ScAgCuMg (space group F-43m) by HSE06 → lowest optical phonon at the zone centre (negative if imaginary) 84.67 cm⁻¹
Ta2Nb2CN3 (space group Amm2) by r²SCAN+rVV10 → density of states within about 0.2 eV of the Fermi level 0.405 states/eV per atom
Ti3GeN2 (space group P63/mmc) by r²SCAN → volume 11.6 Å³ per atom
FePd (space group I41/amd), +0.5% biaxial strain in the (001) plane by PBEsol → density of states within about 0.2 eV of the Fermi level 1.031 states/eV per atom, mean Fermi velocity 2.858 10⁵ m/s, spin polarisation near the Fermi level -72.99 %, largest spin moment on one atom 2.953 μB, energy relative to the unstrained cell 0.500 meV/atom, mean in-plane stress, positive in tension 1.128 GPa; vs observed: unstrained FePd (CuAu type, P4/mmm): ordered moment = 2.9 μB (for Fe, ordered state)
PbTiO3 (space group P21/m), +3% biaxial strain in the (100) plane, other dimensions held by PBEsol → lowest optical phonon at the zone centre (negative if imaginary) 36.29 cm⁻¹, mean electronic relative permittivity 5.207, long-wavelength refractive index (mean over directions) 2.282; vs observed: unstrained PbTiO3 (P4mm): electronic permittivity = 6.25, refractive index = 2.6977 (at 589 nm)
NaAgAl2S4 (space group I-4), +1% biaxial strain in the (001) plane by N12 → volume 21.4 Å³ per atom
RbAlSe2 (space group I4/mcm) by PBEsol → computed band gap 2.82 eV
RbAcTe2 (space group P63/mmc) by r²SCAN → lowest optical phonon at the zone centre (negative if imaginary) 22.53 cm⁻¹, mean electronic relative permittivity 5.024, long-wavelength refractive index (mean over directions) 2.241, birefringence (extraordinary less ordinary index) -0.247
Ta2Ti4CN2 (space group C2) by HSE06 → density of states within about 0.2 eV of the Fermi level 0.483 states/eV per atom
In3AlGa2Sb6 (space group P31m) by PBEsol → longitudinal speed of sound in a polycrystal 3.779 km/s, transverse speed of sound in a polycrystal 2.080 km/s, elastic Debye temperature 218.3 K
BePb3Sn2Te6 (space group C2/m) by r²SCAN → electron effective mass 0.17 electron masses
HgGa2SeTe3 (space group P1) by vdW-DF-cx → volume 30.7 Å³ per atom
Rb2BeO2 (space group I4/mmm) by r²SCAN (remark: without LO-TO splitting) → highest zone-center phonon 1461 cm⁻¹
HfPtSi (space group F-43m) by PET-OMAD-S (machine-learned potential) (remark: without LO-TO splitting) → highest zone-center phonon 266 cm⁻¹
CaIrNiSi2 (space group I-4m2) by vdW-DF2 → elastic constant C33 164.1 GPa, elastic constant C44 62.11 GPa, Poisson's ratio (Hill average) 0.314, longitudinal speed of sound in a polycrystal 4.869 km/s, transverse speed of sound in a polycrystal 2.535 km/s, elastic Debye temperature 325.9 K
Ti6CdCu2 (space group Fmmm) by LDA (VWN) → density of states within about 0.4 eV of the Fermi level 1.015 states/eV per atom